DFT results

Crystal  Space group  Case  Functional  Remark  Result
monoclinic RuScSr2O6  #12  neutral oxygen-site vacancy (5-fold site), relative to the pure elements, supercell of 30 atoms  r2SCAN meta-GGA  not the ground state  energy of formation 3.99 eV
orthorhombic Ni7Pd5  #65  -  GGA-PBEsol  -  net magnetic moment μ 0.54 μ_B/atom